PBEsol predicts that fluorite-type tin(IV) oxide has a D(E) averaged from about 0.2 eV below to about 0.2 eV above EF of 0.009 states/eV per atom. PET-MAD-S 1.6 (machine-learned potential) gives Ti2NbN3 (space group I4/mmm, no. 139) (+2.4% (001) biaxial strain) a V/N of 10.4 Å³ per atom.